Q: What does r²SCAN+rVV10 give for an unsupported 6-cation-layer HfO2 (001) slab cleaved from the monoclinic P21/c phase (with 2 HF taken up on each face per 26 Å² cell) (remark: not checked against measurements)?
A: The surface energy (mean of both faces, relative to the crystal and free HF at 0 K) is -0.69 J/m², the energy relative to the bulk monoclinic (P21/c) phase and free HF at 0 K is -189.8 meV per cation and the energy change from the bare film (per HF taken up, negative if favorable) is -2.242 eV.

Q: What does r²SCAN on r²SCAN+rVV10 geometries give for an unsupported 8-cation-layer ZrO2 (-101) slab cleaved from the monoclinic P21/c phase (at +3% biaxial strain, bare) (remark: not checked against measurements)?
A: The surface energy (mean of both faces, relative to the equally strained crystal) is 1.30 J/m², the energy relative to the bulk monoclinic (P21/c) phase without strain is 444.7 meV per cation, the energy of the equally strained crystal that it was cut from relative to the bulk monoclinic (P21/c) phase without strain is 63.7 meV per cation and the magnitude of the difference between its faces' vacuum levels is 0.00 eV.

Q: What does PBEsol on r²SCAN+rVV10 geometries give for a Pca2_1 Hf0.5Zr0.5O2 (010) slab in vacuum (6 cation layers) (polar axis c, Hf and Zr in alternate planes, with 1 H2O taken up on each face per 27 Å² cell) (remark: the same calculation in r2SCAN+rVV10 missed its lab check)?
A: The surface energy (mean of both faces, relative to the crystal and free H2O at 0 K) is 0.70 J/m² and the energy change from the bare film (per H2O taken up, negative if favorable) is -1.828 eV.